Simulation summary

YBi2NiO6 in R3 by r²SCAN+U and HSE06 -> clamped-ion dielectric permittivity ε(∞) 6.46, ionic dielectric constant 31.0, optical refractive index 2.54, optical birefringence 0.101, sub-gap reflectivity R 0.189, electronic part of the polarisability (αel) 21.5 Å³ per formula unit
zircon-type ScAsO4 by r2SCAN -> clamped-ion dielectric permittivity ε(∞) 3.84, ionic dielectric constant 8.86, optical refractive index 1.96, optical birefringence 0.145, sub-gap reflectivity R 0.105, electronic part of the polarisability (αel) 8.03 Å³ per formula unit
K2C3O3N3H in Cmcm by r2SCAN -> clamped-ion dielectric permittivity ε(∞) 2.63, ionic dielectric constant 3.61, optical refractive index 1.62, optical birefringence 0.292, sub-gap reflectivity R 0.056, electronic part of the polarisability (αel) 12.5 Å³ per formula unit
BaSn2O3 in Cmcm by HSE06 -> clamped-ion dielectric permittivity ε(∞) 5.16, optical refractive index 2.27, optical birefringence 0.186, sub-gap reflectivity R 0.151, electronic part of the polarisability (αel) 17.3 Å³ per formula unit
BaGaAlO4 in C2 by r2SCAN -> clamped-ion dielectric permittivity ε(∞) 3.03, ionic dielectric constant 8.31, optical refractive index 1.74, optical birefringence 0.032, sub-gap reflectivity R 0.073, electronic part of the polarisability (αel) 10.4 Å³ per formula unit
w-AlN by r2SCAN -> clamped-ion dielectric permittivity ε(∞) 4.20, ionic dielectric constant 3.98, optical refractive index 2.05, optical birefringence 0.047, sub-gap reflectivity R 0.118, electronic part of the polarisability (αel) 2.56 Å³ per formula unit; vs experiment: electronic permittivity 4.6, refractive index 2.2
Pb2HgCrO6 in P-1 by r²SCAN and r²SCAN+rVV10 -> clamped-ion dielectric permittivity ε(∞) 5.01, ionic dielectric constant 9.60, optical refractive index 2.24, optical birefringence 0.232, sub-gap reflectivity R 0.146, electronic part of the polarisability (αel) 22.3 Å³ per formula unit
Mn2GeO4 in Pbam by r²SCAN+U and HSE06 -> clamped-ion dielectric permittivity ε(∞) 4.16, ionic dielectric constant 10.7, optical refractive index 2.04, optical birefringence 0.032, sub-gap reflectivity R 0.117, electronic part of the polarisability (αel) 8.85 Å³ per formula unit; vs experiment: refractive index 2.04 (high-pressure form, orthorhombic, mean index)